Bi2SSe2 [Pnma], (010) face, film thickness 8.1 Å
functional: HSE12
theoretical smallest direct gap: 2.595 eV

LaThPt4Si4 [Cmmm]
functional: SevenNet-l3i5 (machine-learned potential)
transverse speed of sound in a polycrystal: 1.846 km/s
elastic Debye temperature: 235.0 K

Ca2Mg2Ag3Au5In4 [Cm]
functional: DFT-PBEsol
volume: 19.8 Å³/atom

YSiTe3, 2D sheet
functional: HISS
ionization energy: 6.54 eV

nickel dicyanamide [P42/mnm], gallium dopant on a nickel site (GaNi), substituted fraction x = 1/4
functional: DFT-HSE06
theoretical widest gap near the Fermi level: 3.080 eV
theoretical gap between filled and empty levels: 0.000 eV
net spin moment of the cell: 5 μB
largest spin moment on one atom: 1.705 μB

lead chloride, thin (001)-oriented layer, roughly 9 Å in thickness, outermost Cl sites occupied by F
functional: rev-vdW-DF2
mean distance to the nearest neighbour: 2.617 Å
height between the outermost atoms: 6.264 Å
distance from a replaced site to the nearest atom of the rest of the film: 2.440 Å

ordered ScOCl0.5Br0.5 [Pmm2]
functional: HISS
theoretical smallest direct gap: 5.712 eV

TiV2Ru [F-43m], (110) face, film thickness 6.4 Å
functional: DFT-HSE06
theoretical band gap: 0.00 eV

A15 V3Si [Pm-3n], Mo substituting for Si, 1 in 8
functional: rSCAN
density of states within about 0.4 eV of the Fermi level: 1.063 states/eV per atom

RhZnSn [F-43m], Ni substituting for Zn, 1 in 8
functional: AM05
remark: doubtful: it includes the strain energy of another functional's geometry
substitution energy: 0.73 eV

Zr6CoSn2 [P-62m], neutral Co-on-Zr antisite (14-fold site), 27-atom cell
functional: HISS
remark: doubtful: the cells may be in different spin or electronic states, so their differences needn't come from the stated change
density of states within about 0.4 eV of the Fermi level: 0.581 states/eV per atom

hR24-tungsten triboride [R-3m], carbon dopant on a boron site (CB), substituted fraction x = 1/24
functional: rMS-RPBEl
remark: doubtful: it includes the strain energy of another functional's geometry
substitution energy: 1.48 eV

Hf3Ta2NbC6 [P-1], neutral niobium-on-hafnium antisite (NbHf) (site 1 of 2), 24 atoms per supercell
functional: DFT-r2SCAN
mean outward shift of the defect site's first shell of neighbours: -0.018 Å
largest shift of a host atom: 0.019 Å

MnCoAl2 [Fm-3m], neutral aluminum monovacancy (VAl), 32 atoms per supercell
functional: DFT-PBEsol
remark: doubtful
density of states within about 0.4 eV of the Fermi level: 0.791 states/eV per atom
spin polarisation near the Fermi level: 18.91 %
net spin moment of the cell: 10.46 μB
largest spin moment on one atom: 2.735 μB

HoH2O2Cl [P21/m], (010) face, film thickness 3.6 Å
functional: HLE17
net moment: 0.67 μB/atom

strontium lutetium oxide [Cmcm], neutral lutetium-on-strontium antisite (LuSr), 28 atoms per supercell, pure elements as reference
functional: PBEsol+D3
remark: doubtful: it includes the strain energy of another functional's geometry
defect formation energy: 0.86 eV

Mo5Pt4 [I4/mmm]
functional: DFT-HSE06
remark: doubtful: it includes the strain energy of another functional's geometry
energy of formation: -0.19 eV/atom

CaGeP2O8 [C2/c], neutral Ca vacancy, 48-atom cell
functional: DFT-r2SCAN
net spin moment of the cell: 2 μB
largest spin moment on one atom: 0.280 μB

LuScCu2O2Se2 [P4mm]
functional: DFT-PBEsol
theoretical band gap: 1.23 eV

Cu2VS4 [P-42m], 2D sheet, 1 monolayer
functional: HSE06+D3(BJ)
density of states within about 0.2 eV of the Fermi level: 0.824 states/eV per atom

CuInGa3 [P21/m], (010) face, film thickness 5.8 Å
functional: BEEF-vdW
density of states within about 0.2 eV of the Fermi level: 0.399 states/eV per atom

NbRhSb [F-43m], (110) surface, 6.5 Å film
functional: DFT-r2SCAN
surface energy: 1.23 J/m2

YAgSn [P63mc], (10-10) face, film thickness 16.2 Å
functional: WC
density of states within about 0.2 eV of the Fermi level: 0.389 states/eV per atom

rock-salt americium phosphide, (001) face, film thickness 16.8 Å
functional: PBEsol+SOC
surface energy: 0.98 J/m2

In5GaAs2Sb4 [C2]
functional: DFT-HSE06
remark: doubtful: it includes the strain energy of another functional's geometry
energy of formation: -0.25 eV/atom

V2FeCoPtNi3 [Imm2]
functional: MACE-MPA-0 (machine-learned potential)
energy of mixing from V2Fe2PtNi3 and V2Co2PtNi3 in the I4mm structure: -10.06 meV/atom

Lu6In2O [Fm-3m]
functional: TM
density of states within about 0.4 eV of the Fermi level: 0.854 states/eV per atom

Ta7Cr6, thin (10-11)-oriented layer, roughly 8 Å in thickness, outermost Cr sites occupied by W
functional: DFT-PBEsol
mean distance to the nearest neighbour: 2.514 Å
height between the outermost atoms: 7.802 Å
distance from a replaced site to the nearest atom of the rest of the film: 2.604 Å

Ga7P2As3Sb2 [P1], beryllium dopant on a gallium site (BeGa) (site 7 of 7), substituted fraction x = 1/14
functional: MACE-MPA-0 (machine-learned potential)
substitution energy: 0.19 eV

CoNiCu3Al5 [P4mm], (110) face, film thickness 6.2 Å
functional: PBEsol+SOC
theoretical band gap: 0.00 eV

In2BiTe [Cmcm], (001) surface, 9.2 Å film
functional: DFT-HSE06
theoretical band gap: 0.00 eV

ZrS2I2 [P-1], neutral iodine monovacancy (VI) (site 2 of 2), 30 atoms per supercell
functional: r2SCAN+D3(BJ)
net spin moment of the cell: 1 μB
largest spin moment on one atom: 0.314 μB